DFT results

crystal; case; functional; remark; result
reaction MoCp(NO)* → Mo(NO)* + (Cp)* on Mo(110); -; harmonic transition-state theory on r2SCAN+rVV10//rev-vdW-DF2; "the same calculation in rev-vdW-DF2 missed its lab check on barriers; the path may rise further; only an estimate, as no saddle converged"; "log10 of the rate constant of the forward reaction in s⁻¹ at 200 °C 2.4; log10 of the rate constant of the forward reaction in s⁻¹ at 300 °C 4.3; log10 of the rate constant of the forward reaction in s⁻¹ at 400 °C 5.7"
reaction SiH3N(CH3)2* → N(CH3)2* + SiH3* on Si-terminated IrSi(011) (axes b < a < c) precovered with 3.8 PF3 per nm²; A = 1.57 nm²; harmonic transition-state theory on RPBE//rev-vdW-DF2; "only an estimate, as no saddle converged; may be too fast, as any rise to the separated fragments isn't counted; the reactant is unbound in this method, so this means little"; "log10 of the rate constant of the forward reaction in s⁻¹ at 200 °C 2.9; log10 of the rate constant of the forward reaction in s⁻¹ at 300 °C 4.7; log10 of the rate constant of the forward reaction in s⁻¹ at 400 °C 6.0"
dissociation of adsorbed CCHCCH2O into adsorbed CCHCCHO and H on Ru(10-11); -; harmonic transition-state theory on r2SCAN+rVV10//rev-vdW-DF2; the same calculation in rev-vdW-DF2 missed its lab check on barriers; "log10 of the rate constant of the forward reaction in s⁻¹ at 200 °C 10.5; log10 of the rate constant of the forward reaction in s⁻¹ at 300 °C 11.0; log10 of the rate constant of the forward reaction in s⁻¹ at 400 °C 11.4; log10 of the reverse rate coefficient in s⁻¹ per surface site at 300 °C, for unit coverages of the reacting species 5.3"
the reaction Rh(EtCp)(chd)* + O* → Rh(cyclo[CH2CHCHCHCHCH])(EtCp)* + OH* on Rh(211); chd: 1,3-cyclohexadiene; harmonic transition-state theory on rev-vdW-DF2; "this method missed its lab check on barriers; the barrier may be too low, as DFT didn't follow the whole path; a much lower path may exist"; "log10 of the forward rate constant in s⁻¹ at 200 °C, per site at unit coverages -5.8; log10 of the forward rate constant in s⁻¹ at 300 °C, per site at unit coverages -2.5; log10 of the forward rate constant in s⁻¹ at 400 °C, per site at unit coverages -0.2"
reaction IrCp(CO)2* → Ir(cyclo[CCHCHCHCH])(CO)2* + H* on Ir(111); -; harmonic transition-state theory on optB88-vdW//rev-vdW-DF2; the same calculation in rev-vdW-DF2 missed its lab check on barriers; "log10 of the rate constant of the forward reaction in s⁻¹ at 200 °C 5.9; log10 of the rate constant of the forward reaction in s⁻¹ at 300 °C 7.2; log10 of the rate constant of the forward reaction in s⁻¹ at 400 °C 8.2; log10 of the reverse rate coefficient in s⁻¹ per surface site at 300 °C, for unit coverages of the reacting species 3.3; base-10 logarithm of the reactive sticking coefficient at 300 °C 0.0"
the reaction CH3CHCH2* → CH2CHCH2* + H* on Si-terminated NiSi2(111); -; harmonic transition-state theory on rev-vdW-DF2; this method missed its lab check on barriers; "log10 of the rate constant of the forward reaction in s⁻¹ at 200 °C 5.6; log10 of the rate constant of the forward reaction in s⁻¹ at 300 °C 7.0; log10 of the rate constant of the forward reaction in s⁻¹ at 400 °C 8.0; log10 of the reverse rate coefficient in s⁻¹ per surface site at 300 °C, for unit coverages of the reacting species 8.2; base-10 logarithm of the reactive sticking coefficient at 300 °C -2.0"
dissociation of adsorbed BH2Cl into adsorbed BH2 and Cl on Ni(111); -; harmonic transition-state theory on rev-vdW-DF2; this method missed its lab check on barriers; "log10 of the rate constant of the forward reaction in s⁻¹ at 200 °C 10.2; log10 of the rate constant of the forward reaction in s⁻¹ at 300 °C 10.7; log10 of the rate constant of the forward reaction in s⁻¹ at 400 °C 11.1; log10 of the reverse rate coefficient in s⁻¹ per surface site at 300 °C, for unit coverages of the reacting species 7.2; base-10 logarithm of the reactive sticking coefficient at 300 °C 0.0"
AlH2(N(CH3)2)* → AlH2* + N(CH3)2* on the Al-terminated RuAl(100) surface; -; harmonic transition-state theory on rev-vdW-DF2; this method missed its lab check on barriers; "log10 of the rate constant of the forward reaction in s⁻¹ at 200 °C 1.7; log10 of the rate constant of the forward reaction in s⁻¹ at 300 °C 3.6; log10 of the rate constant of the forward reaction in s⁻¹ at 400 °C 5.0; log10 of the reverse rate coefficient in s⁻¹ per surface site at 300 °C, for unit coverages of the reacting species 9.3; base-10 logarithm of the reactive sticking coefficient at 300 °C 0.0"
the reaction H2* → 2 H* on Al/Sc-terminated Al3Sc(111) precovered with 13.8 Al per nm²; 1.16 nm² cell; harmonic transition-state theory on optB88-vdW//rev-vdW-DF2; "the same calculation in rev-vdW-DF2 missed its lab check on clean surfaces' barriers; only an estimate, as no saddle converged"; "log10 of the rate constant of the forward reaction in s⁻¹ at 200 °C 2.8; log10 of the rate constant of the forward reaction in s⁻¹ at 300 °C 3.9; log10 of the rate constant of the forward reaction in s⁻¹ at 400 °C 4.7; log10 of the reverse rate coefficient in s⁻¹ per surface site at 300 °C, for unit coverages of the reacting species 8.2; base-10 logarithm of the reactive sticking coefficient at 300 °C -7.0"
loss of bromine from Al(CH3CH(CH2)CH3)3Br* to form Al(CH3CH(CH2)CH3)3* and Br* on aluminum-terminated Al3Ta(110); -; harmonic transition-state theory on optB88-vdW//rev-vdW-DF2; the same calculation in rev-vdW-DF2 missed its lab check on barriers; "log10 of the rate constant of the forward reaction in s⁻¹ at 200 °C 7.9; log10 of the rate constant of the forward reaction in s⁻¹ at 300 °C 8.8; log10 of the rate constant of the forward reaction in s⁻¹ at 400 °C 9.3; log10 of the reverse rate coefficient in s⁻¹ per surface site at 300 °C, for unit coverages of the reacting species 10.3"
the reaction MoNF4* → MoNF3* + F* on Mo/N-terminated β-Mo2N(001); -; harmonic transition-state theory on RPBE//rev-vdW-DF2; the barrier may be too low, as DFT didn't follow the whole path; "log10 of the rate constant of the forward reaction in s⁻¹ at 200 °C 10.3; log10 of the rate constant of the forward reaction in s⁻¹ at 300 °C 10.7; log10 of the rate constant of the forward reaction in s⁻¹ at 400 °C 11.0; log10 of the reverse rate coefficient in s⁻¹ per surface site at 300 °C, for unit coverages of the reacting species 6.5"
SiHF2(ads) → SiHF(ads) + F(ads) on tetragonal MoSi2(110) (Mo/Si termination); -; harmonic transition-state theory on optB88-vdW//rev-vdW-DF2; the same calculation in rev-vdW-DF2 missed its lab check on barriers; "log10 of the rate constant of the forward reaction in s⁻¹ at 200 °C 6.7; log10 of the rate constant of the forward reaction in s⁻¹ at 300 °C 7.8; log10 of the rate constant of the forward reaction in s⁻¹ at 400 °C 8.6; log10 of the reverse rate coefficient in s⁻¹ per surface site at 300 °C, for unit coverages of the reacting species 10.5"
SiClF(ads) → SiF(ads) + Cl(ads) on Si-terminated tetragonal WSi2(112); -; harmonic transition-state theory on optB88-vdW//rev-vdW-DF2; the same calculation in rev-vdW-DF2 missed its lab check on barriers; "log10 of the rate constant of the forward reaction in s⁻¹ at 200 °C 8.9; log10 of the rate constant of the forward reaction in s⁻¹ at 300 °C 9.6; log10 of the rate constant of the forward reaction in s⁻¹ at 400 °C 10.0"
AlI4* → AlI3* + I* on the Al-terminated θ-CuAl2(001) surface; -; harmonic transition-state theory on rev-vdW-DF2; "this method missed its lab check on barriers; an adsorbate has partly split"; "log10 of the rate constant of the forward reaction in s⁻¹ at 200 °C 10.7; log10 of the rate constant of the forward reaction in s⁻¹ at 300 °C 10.9; log10 of the rate constant of the forward reaction in s⁻¹ at 400 °C 11.1"
cleavage of Rh(CH2CHCH2)3* into Rh(CH2CHCH2)2* and CH2CHCH2* on MnP-type RhSi(011) terminated by Si (axis convention b < a < c); -; harmonic transition-state theory on RPBE//rev-vdW-DF2; no saddle, and the path may rise further; "log10 of the rate constant of the forward reaction in s⁻¹ at 200 °C 10.9; log10 of the rate constant of the forward reaction in s⁻¹ at 300 °C 11.2; log10 of the rate constant of the forward reaction in s⁻¹ at 400 °C 11.5; log10 of the reverse rate coefficient in s⁻¹ per surface site at 300 °C, for unit coverages of the reacting species -2.1; base-10 logarithm of the reactive sticking coefficient at 300 °C -5.4"
the reaction (EtCp)* + O* → cyclo[C(CHCH3)CHCHCHCH]* + OH* on Co(0001); -; harmonic transition-state theory on optB88-vdW//rev-vdW-DF2; the same calculation in rev-vdW-DF2 missed its lab check on barriers; "log10 of the forward rate constant in s⁻¹ at 200 °C, per site at unit coverages 1.5; log10 of the forward rate constant in s⁻¹ at 300 °C, per site at unit coverages 3.4; log10 of the forward rate constant in s⁻¹ at 400 °C, per site at unit coverages 4.9; log10 of the reverse rate coefficient in s⁻¹ per surface site at 300 °C, for unit coverages of the reacting species 4.5"